First-principles data

| crystal | case | theory | remark | ΔG of reaction at 100 °C and 1 bar [kJ/mol] | ΔG of reaction at 200 °C and 1 bar [kJ/mol] | ΔG of reaction at 300 °C and 1 bar [kJ/mol] | ΔG of reaction at 400 °C and 1 bar [kJ/mol] |
|---|---|---|---|---|---|---|---|
| gas-phase reaction Si(CH3)2(N(CH3)2)2 + SiCl(OSiH3)3 → SiCl(CH3)2(N(CH3)2) + Si(OSiH3)3(N(CH3)2) | second reactant: a molecular model of a chloride; surface modeled: silica | ωB97M-V//ωB97X-D3(BJ) | not checked against measurements | -28.2 | -29.1 | -30.1 | -31.2 |
| the gas-phase protolysis TiCpCl3 + CH3OH → Ti(CH3O)CpCl2 + HCl | - | ωB97M-V//ωB97X-D3(BJ) | this method missed its lab check on transition metals' reaction enthalpies | 10.7 | 14.3 | 17.8 | 21.4 |